PBE+D3(BJ) predicts that Al4Se3S (space group P3m1) has a theoretical density of 3.302 g/cc, an average nearest-neighbor distance of 2.418 Å, a unit-cell edge length a of 3.684 Å, a unit-cell parameter c of 16.13 Å and a ⟨d⟩ from the Al site to its 4 NNs of 2.454 Å. PBEsol predicts that monoclinic AuAgSb3 (space group C2, no. 5) has a theoretical density of 9.191 g/cc, an average nearest-neighbor distance of 2.772 Å, a unit-cell edge length a of 6.468 Å, a b-axis length of 11.60 Å, a unit-cell parameter c of 6.455 Å and a lattice parameter β (conventional cell) of 90.89 degrees. LDA gives trigonal CdBe5S3Te3 (space group P3m1, no. 156) a theoretical density of 4.591 g/cc, an average nearest-neighbor distance of 2.224 Å, a unit-cell edge length a of 3.748 Å, a unit-cell parameter c of 18.92 Å and a ⟨d⟩ from the Be site to its 4 NNs of 2.266 Å. PBEsol gives NaCd3 (space group Pm-3m) a theoretical density of 6.789 g/cc, an average nearest-neighbor distance of 3.146 Å, a unit-cell edge length a of 4.450 Å and a ⟨d⟩ from the Cd site to its 12 NNs of 3.146 Å.